{"formula": "uncoated θ-TaN(0001) whose outermost layer is Ta", "case": "ordered monolayer of the amine C10H6F17N (R-NH2 → RNH2*, R = 1H,1H,2H,2H-perfluorodecyl), 2.69 molecules per nm², 1 per cell", "xc": "r2SCAN+rVV10 on rev-vdW-DF2 geometries", "remark": "not checked against measurements", "work function of the uncoated surface [eV]": 5.24}
{"formula": "pristine (111) facet of Ir", "case": "ordered monolayer of the phosphonic acid C8H19O3P (R-PO(OH)2 → RPO3* + H2, R = octyl), 5.24 molecules per nm², 1 per cell", "xc": "rev-vdW-DF2", "remark": "not checked against measurements", "work function of the uncoated surface [eV]": 5.79}